Calculated properties

compound, symmetry, system, functional, remark, result
Sb2SSeI2, P21/m, -, revPBE+D3(BJ), -, theoretical widest gap in the density of states around E_F 1.349 eV; theoretical E_LUMO − E_HOMO 1.349 eV
Mg2OsH6, Fm-3m, -, DFT (PBEsol), -, theoretical widest gap in the density of states around E_F 3.231 eV; theoretical E_LUMO − E_HOMO 3.231 eV
ordered Ge₁.₅Si₁.₅N₄, "R3, No. 146", -, DFT (r2SCAN), -, theoretical widest gap in the density of states around E_F 3.305 eV; theoretical E_LUMO − E_HOMO 3.305 eV
MgInAlO₄, "R3m, No. 160", "neutral indium-on-aluminum antisite (In_Al), 28-atom cell", PBE0@PBE, -, theoretical widest gap in the density of states around E_F 4.637 eV; theoretical E_LUMO − E_HOMO 4.637 eV
BiSeCl, Pnma, -, HSE06@PBE, -, theoretical widest gap in the density of states around E_F 2.193 eV; theoretical E_LUMO − E_HOMO 2.193 eV
In₃Ga₂Al₃N₈, "Pm, No. 6", "carbon dopant on a nitrogen site (C_N) (site 5 of 8), 6.25% C", DFT (r2SCAN), doubtful: two programs disagree under PBEsol, theoretical widest gap in the density of states around E_F 0.723 eV
Sr2TiSnO6, I4/m, "Ca substituting for Sr, 1 in 8", DFT (PBE), -, theoretical widest gap in the density of states around E_F 2.820 eV; theoretical E_LUMO − E_HOMO 2.820 eV
Li2PtH4, I4/mmm, "Ag substituting for Pt, 1 in 4", LAK, -, theoretical widest gap in the density of states around E_F 1.226 eV; theoretical E_LUMO − E_HOMO 0.000 eV